| crystal | system | method | remark | E_removal (easiest site found, any ligands from the surface) [eV] |
|---|---|---|---|---|
| GaN (0001) face bearing NH3 on one in four first-layer Ga atoms and NH2 on all the others, once it has adsorbed 5.7 HF/nm² | removal of one surface atom as GaF3(g), in-plane supercell area: 1.05 nm2 | rev-vdW-DF2//r2SCAN+rVV10 | not checked against measurements; an upper bound; the polar slab has an unscreened field | 5.02 |